Computed values

When NiGeTaO6 (P42nm) is calculated with r2SCAN+U and HSE06, the highest polar longitudinal frequency is 833 cm-1.
When IrV₃O₉ (C2/c) is calculated with r2SCAN+U, the highest polar longitudinal frequency is 976 cm-1.
We ran r2SCAN+U and HSE06 on trirutile LiFe₂F₆ (P4₂nm) and found that its highest polar longitudinal frequency is 598 cm-1.
When Zn₂Mn₃O₈ (P6₃mc) is calculated with r2SCAN+U and HSE06, the highest polar longitudinal frequency is 730 cm-1.
When Hf3ZrO8 (P-1) is calculated with r2SCAN, the highest polar longitudinal frequency is 804 cm-1.
We ran r2SCAN and r2SCAN+rVV10 on BiInS (C2/m) and found that its highest polar longitudinal frequency is 273 cm-1.
We ran r2SCAN on SrBiO₃ (R3̄) and found that its highest polar longitudinal frequency is 557 cm-1.
We ran r2SCAN on ZnGeAsP (I2₁2₁2₁) and found that its highest polar longitudinal frequency is 370 cm-1.
When LiGaBr₄ (P2₁/c) is calculated with r2SCAN and r2SCAN+rVV10, the highest polar longitudinal frequency is 313 cm-1.
We ran r2SCAN on Ca₂GeP₂ (Cmc2₁) and found that its highest polar longitudinal frequency is 362 cm-1.
We ran r2SCAN+U and HSE06 on BaMn(CO₃)F₂ (P6₃/m) and found that its highest polar longitudinal frequency is 1543 cm-1.
We ran r2SCAN+U and HSE06 on CsTiP₂O₇ (P2₁/c) and found that its highest polar longitudinal frequency is 1243 cm-1.
When Zn₂SnSe₄ (I4̄2m) is calculated with r2SCAN and r2SCAN+rVV10, the highest polar longitudinal frequency is 250 cm-1.
When wurtzite-derived Mg2SbN3 (Cmc21) is calculated with r2SCAN, the highest polar longitudinal frequency is 805 cm-1.
We ran r2SCAN+U+rVV10 and HSE06 on Mn2ZrF8·6H2O (C2/c) and found that its highest polar longitudinal frequency is 3508 cm-1.
When Rb₂Na₄Co₂O₅ (P4₂/mnm) is calculated with r2SCAN+U and HSE06, the highest polar longitudinal frequency is 716 cm-1.
When ordered Mg₀.₅Cd₀.₅S (R3m) is calculated with r2SCAN, the highest polar longitudinal frequency is 395 cm-1.
When K₂Cu₂ThS₄ (C2/m) is calculated with r2SCAN, the highest polar longitudinal frequency is 308 cm-1.
When CaFeSbO₅ (C2/c) is calculated with r2SCAN+U and HSE06, the highest polar longitudinal frequency is 812 cm-1.
When Mg₅ZnO₆ (C2/m) is calculated with r2SCAN, the highest polar longitudinal frequency is 696 cm-1.
We ran r2SCAN on BaGaON (Pca2₁) and found that its highest polar longitudinal frequency is 747 cm-1.
We ran r2SCAN and HSE06 on LaCuMnSe₃ (P2₁/m) and found that its highest polar longitudinal frequency is 213 cm-1.
When Ca6SeS5 (C2/m) is calculated with r2SCAN, the highest polar longitudinal frequency is 339 cm-1.
When ordered Cd₀.₅Zn₀.₅Te (P4̄m2) is calculated with r2SCAN and r2SCAN+rVV10, the highest polar longitudinal frequency is 191 cm-1.
When BaGd₂O₄ (Fd3̄m) is calculated with r2SCAN and HSE06, the highest polar longitudinal frequency is 531 cm-1.
When BiSb3S6 (P21/m) is calculated with r2SCAN and r2SCAN+rVV10, the highest polar longitudinal frequency is 348 cm-1.
We ran r2SCAN and r2SCAN+rVV10 on SrLaSbTe (R3m) and found that its highest polar longitudinal frequency is 169 cm-1.
When Eu₇Cl₂F₁₂ (P6̄) is calculated with r2SCAN and HSE06, the highest polar longitudinal frequency is 383 cm-1.
We ran r2SCAN on Li₃NbO₄ (Pmn2₁) and found that its highest polar longitudinal frequency is 867 cm-1.
We ran r2SCAN on Fe2AsP3 (Pm) and found that its highest polar longitudinal frequency is 501 cm-1.
We ran r2SCAN on YSiS₃ (P2₁/c) and found that its highest polar longitudinal frequency is 583 cm-1.
We ran r2SCAN and r2SCAN+rVV10 on AsOF3 (P1) and found that its highest polar longitudinal frequency is 942 cm-1.